First-principles data

Co3AgCu3 (R3m), (11-20) surface, 6.4 Å film; DFT (LDA) (remark: doubtful); spin polarisation near the Fermi level -59.04 %
intermetallic ZrTi<sub>4</sub>Fe<sub>5</sub> (#123), (110) surface, 6.3 Å thick film; DFT-PBEsol (remark: doubtful); spin polarisation near the Fermi level -43.22 %